{"formula": "MgHg2Zn2Se5", "sg": "I-4m2", "xc": "DFT-PBEsol", "Debye temperature derived from elastic moduli [K]": 195.8}
{"formula": "Ag3Ru3MoW", "sg": "Amm2, No. 38", "xc": "DFT-PBEsol", "Debye temperature derived from elastic moduli [K]": 364.2}
{"formula": "ZnBeTe2", "sg": "I-42d, No. 122", "xc": "PET-OMat-S+D3(BJ) (machine-learned potential)", "Debye temperature derived from elastic moduli [K]": 268.1}
{"formula": "AlGaBaS4", "sg": "P4/nbm, No. 125", "xc": "DFT-PBEsol", "Debye temperature derived from elastic moduli [K]": 266.2}
{"formula": "NbCu3", "sg": "I4/mmm", "xc": "DFT-r2SCAN", "Debye temperature derived from elastic moduli [K]": 347.9}
{"formula": "PdP2", "sg": "C2/c", "xc": "DFT-r2SCAN", "Debye temperature derived from elastic moduli [K]": 447.9}
{"formula": "Cu3Hg2", "sg": "C2/m, No. 12", "xc": "DFT-PBEsol", "Debye temperature derived from elastic moduli [K]": 198.2}
{"formula": "Rh2IrV3", "sg": "C2/m, No. 12", "xc": "DFT-PBEsol", "Debye temperature derived from elastic moduli [K]": 447.7}
{"formula": "BiAuRb2", "sg": "Cmcm, No. 63", "xc": "DFT-PBEsol", "Debye temperature derived from elastic moduli [K]": 95.41}
{"formula": "BeLiP", "sg": "P63/mmc, No. 194", "xc": "DFT-PBEsol", "Debye temperature derived from elastic moduli [K]": 676.0}
{"formula": "HfNb2AlC4", "sg": "Pmmm", "xc": "DFT-PBEsol", "Debye temperature derived from elastic moduli [K]": 688.1}
{"formula": "ZrTiVSi6", "sg": "Cm", "xc": "DFT-PBEsol", "Debye temperature derived from elastic moduli [K]": 623.6}
{"formula": "Pt2YSc", "sg": "P4/mmm, No. 123", "xc": "DFT-PBEsol", "Debye temperature derived from elastic moduli [K]": 237.6}
{"formula": "Au4Pd6LaBa", "sg": "Immm, No. 71", "xc": "DFT-r2SCAN", "Debye temperature derived from elastic moduli [K]": 243.9}
{"formula": "Cs2Na3H5", "sg": "C2/m", "xc": "DFT-PBEsol", "Debye temperature derived from elastic moduli [K]": 229.0}
{"formula": "Mg2HgZn5S8", "sg": "P3m1", "xc": "DFT-PBEsol", "Debye temperature derived from elastic moduli [K]": 297.6}
{"formula": "ordered Cd0.6Zn0.4Te", "sg": "R3m, No. 160", "xc": "DFT-PBEsol", "Debye temperature derived from elastic moduli [K]": 179.5}
{"formula": "ordered GaAs0.8P0.2", "sg": "Imm2, No. 44", "xc": "GFN1-xTB (tight binding)", "Debye temperature derived from elastic moduli [K]": 295.8}
{"formula": "Rb2CrF4", "sg": "I4/mmm", "xc": "DFT-PBEsol", "Debye temperature derived from elastic moduli [K]": 257.3}
{"formula": "CsMg4As3", "sg": "P4/mmm", "xc": "DFT-PBEsol", "Debye temperature derived from elastic moduli [K]": 256.1}
{"formula": "Sn2NiPd", "sg": "P4/mmm, No. 123", "xc": "DFT-PBEsol", "Debye temperature derived from elastic moduli [K]": 131.5}
{"formula": "HfSc2SrO6", "sg": "P-3m1, No. 164", "xc": "DFT-r2SCAN", "Debye temperature derived from elastic moduli [K]": 433.4}
{"formula": "YNaSTe", "sg": "Cmmm", "xc": "MACE-MPA-0 (machine-learned potential)", "Debye temperature derived from elastic moduli [K]": 284.3}
{"formula": "Al2BNP2", "sg": "Cm, No. 8", "xc": "DFT-PBEsol", "Debye temperature derived from elastic moduli [K]": 735.0}